Computed values

## AgMo6Pt (Pm-3)
DFT-PBEsol results
theoretical VBM–CBM gap: 0.00 eV

## GeNi2Si (Pmc2_1), +1.5% [100] uniaxial strain
DFT-PBEsol results
theoretical VBM–CBM gap: 0.00 eV

## AsB3N2 (Imm2)
DFT-PBEsol results
volume per atom: 8.1 Å³ per atom

## TiSiC2 (P63mc)
SevenNet-l3i5 (machine-learned potential) results
E_form: -0.13 eV atom⁻¹